DFT results

gudmundite (FeSbS) was studied in r2SCAN, where its crystallographic density Dx equals 7.05 g/cm³, its energy above the convex hull of competing phases equals 119 meV/atom and its cohesive energy equals 3.62 eV per atom. When it is measured, the density is 6.94 g/cm³ (gudmundite, X-ray density).

Within r2SCAN, TiGeO4 in I41/amd is found to have a crystallographic density Dx of 4.88 g/cm³, an energy above the convex hull of competing phases of 162 meV/atom and a cohesive energy of 5.73 eV per atom.

Within r2SCAN+rVV10, Hg2SnSiAs4 in I-4 is found to have a crystallographic density Dx of 6.79 g/cm³, an energy above the convex hull of competing phases of 28 meV/atom, a cohesive energy of 2.78 eV per atom and a total DOS at the Fermi energy of 0.00 per eV per atom.

CaNi5 in P6/mmm was studied in r2SCAN+rVV10, where its crystallographic density Dx equals 6.98 g/cm³, its energy above the convex hull of competing phases equals 7 meV/atom, its cohesive energy equals 4.52 eV per atom and its total DOS at the Fermi energy equals 0.86 per eV per atom. In experiments on it, the density is 6.61 g/cm³ (CaCu5 type, calculated from lattice parameters).